First-principles data

Task: estimate the HISS result for HfTiNbSn (P4mm) (biaxial ε_∥ = +0.8%, (001) plane).
Answer: density of states within about 0.2 eV of the Fermi energy 0.425 states/eV per atom, average v_F 5.355 10⁵ m/s, E(ε) − E(0) 1.842 meV/atom and mean in-plane normal stress in the tension-positive convention 1.824 GPa

Q: What does GGA-PBEsol give for FeAuAs4 (P2/m)?
A: The calculated density is 8.722 g/cc, the average nearest-neighbor distance ⟨d_NN⟩ is 2.342 Å, the unit cell dimension a is 4.941 Å, the b is 3.560 Å, the cell parameter along the c axis is 5.980 Å and the interaxial angle β in the conventional cell is 90.05 degrees.

Q: What does LC-ωPBE give for Cu2MnSiSSe3 (Cm)?
A: The theoretical energy gap is 6.74 eV.

Q: What does AM05 give for Pb3MgSe4 (R-3m)?
A: The theoretical lowest direct bandgap is 0.555 eV.

Q: What does GGA-PBEsol give for TiPdAu (I4mm) (-1% uniaxial strain along [110])?
A: The density of states within about 0.2 eV of the Fermi energy is 0.509 states/eV per atom, the average v_F is 3.683 10⁵ m/s, the E(ε) − E(0) is 1.513 meV/atom and the uniaxial tensile stress (negative in compression) is -2.669 GPa.

Task: estimate the r²SCAN+D3(BJ) result for LiAg2PCl6 (R3) (-3% biaxial strain in the (0001) plane, other dimensions held).
Answer: E(ε) − E(0) 5.100 meV/atom and mean in-plane normal stress in the tension-positive convention -0.749 GPa

Q: What does r²SCAN give for Na2NiCl5 (I4mm)?
A: The total magnetic moment per atom is 0.12 Bohr magnetons per atom.

Task: estimate the GGA-PBEsol result for ZnB2GeN4 (I-42m).
Answer: bulk modulus 266 GPa

Task: estimate the HSE06 result for Ba2PrRuO6 (P4/mmm) (+3% uniaxial strain along [100]).
Answer: theoretical energy gap 0.00 eV

Q: What does r²SCAN give for RaAgSF (P4/nmm) (+3% strain applied along the [001] axis)?
A: The electron effective mass is 0.31 m0.

Q: What does r²SCAN give for Lu3PdNi2 (P4/mmm)?
A: The atomic volume is 18.3 Å3/atom.

Q: What does GFN1-xTB (tight binding) give for Ga4P3Bi (I-42m)?
A: The atomic volume is 25.7 Å3/atom.

Task: estimate the r²SCAN+D4+SOC result for AsPTe3 (C2/m).
Answer: ΔE_f 0.11 eV per atom

Q: What does optB88-vdW give for C2Cl4N3As (Cmcm) (remark: doubtful: it includes the strain energy of another functional's geometry)?
A: The ΔE_f is -0.07 eV per atom.

Q: What does HSE06+D3 give for C2Cl4N3P (Cmcm) (-3% strain along [001], no Poisson relaxation)?
A: The average nearest-neighbor distance ⟨d_NN⟩ is 1.552 Å, the smallest first-neighbour distance of chlorine is 1.719 Å and the longest Cl–neighbour distance in the first coordination sphere is 1.962 Å.

Task: estimate the GGA-PBEsol result for Sr2HfBiO6 (P21/c).
Answer: atomic volume 14.5 Å3/atom

Q: What does SevenNet-0 (machine-learned potential) give for NbNi7 (Fm-3m) (remark: without LO-TO splitting)?
A: The highest optical phonon frequency at Γ is 279 cm⁻¹.

Task: estimate the PET-OMAD-S (machine-learned potential) result for Na3Zn (Fm-3m).
Answer: G_H 3.22 GPa, Young's modulus (Voigt–Reuss–Hill average) 8.90 GPa, elastic tensor component C11 13.07 GPa, elastic tensor component C12 12.56 GPa, elastic tensor component C44 9.53 GPa and VRH Poisson's ratio 0.384

Q: What does r²SCAN give for Fe4Sb4Se3S (P1) (at 20 GPa)?
A: The unit cell dimension a is 5.824 Å, the b is 5.914 Å, the cell parameter along the c axis is 5.921 Å, the calculated density is 8.719 g/cc, the average nearest-neighbor distance ⟨d_NN⟩ is 2.286 Å and the smallest first-neighbour distance of sulfur is 2.162 Å.

Q: What does TM give for PbCdSe2 (P3m1) (under an applied pressure of 6 GPa) (remark: doubtful)?
A: The electron effective mass is 0.73 m0.

Q: What does rev-vdW-DF2 give for GaInB6N8 (Pmm2) (under an applied pressure of 1 GPa)?
A: The atomic volume is 10.2 Å3/atom.

Task: estimate the r²SCAN result for Hf4Ru3Zn (P4/mmm) (on the lattice of Hf4Fe3Zn).
Answer: average nearest-neighbor distance ⟨d_NN⟩ 2.734 Å and mean distance d_avg of the 8 nearest atoms from the Ru site 2.734 Å

Task: estimate the optPBE-vdW result for Ta2WAl (P4/mmm).
Answer: density of states within about 0.2 eV of the Fermi energy 0.572 states/eV per atom, average v_F 3.577 10⁵ m/s, G_H 82.50 GPa, Young's modulus (Voigt–Reuss–Hill average) 216.7 GPa, elastic tensor component C11 264.7 GPa and elastic tensor component C12 170.0 GPa

Q: What does GGA-PBEsol give for Zr2TiMg3 (P4/mmm) (remark: without LO-TO splitting)?
A: The highest optical phonon frequency at Γ is 279 cm⁻¹.

Q: What does LDA give for GeSc2Te4 (R3m) (remark: doubtful: it includes the strain energy of another functional's geometry)?
A: The ΔE_f is -0.84 eV per atom.

Experimentally, unstrained CdSe (P63mc) has an electron mass of 0.13 m_e (at Γ).
Q: What does r²SCAN give for wurtzite cadmium selenide (P63mc) (+2.4% strain along [1-100], no Poisson relaxation)?
A: The electron effective mass is 0.10 m0.

Task: estimate the MACE-MPA-0 (machine-learned potential) result for MoZrN2 (P-6m2) (remark: doubtful: it relaxed to a cell whose proportions differ from the given one's by over 8%).
Answer: bulk modulus 222 GPa

Task: estimate the GGA-PBEsol result for Ti6IrCo (I4/mmm) (+2.25% shear strain between [110] and [001]).
Answer: total magnetic moment per atom 0.07 Bohr magnetons per atom

Q: What does GGA-PBEsol give for φ-AgIn2 (I4/mcm) (-1.5% uniaxial strain along [001]) (remark: doubtful: the k-mesh, or the interpolation on it, may be too coarse)?
A: The E(ε) − E(0) is 1.187 meV/atom and the uniaxial tensile stress (negative in compression) is -0.647 GPa.

Task: estimate the HSE06 result for CsRbAg6Te4 (C2/m) (+1.6% uniaxial strain along [001]).
Answer: atomic volume 40.0 Å3/atom

Q: What does PET-OMat-S (machine-learned potential) give for RbOsF6 (R-3m)?
A: The elastic tensor component C11 is 23.70 GPa, the elastic tensor component C12 is 13.62 GPa, the elastic tensor component C13 is 6.63 GPa, the elastic tensor component C33 is 22.44 GPa and the elastic tensor component C44 is 0.67 GPa.

Q: What does HLE17 give for HgPbSSe (P2/m) (at 6 GPa)?
A: The theoretical lowest direct bandgap is 0.456 eV.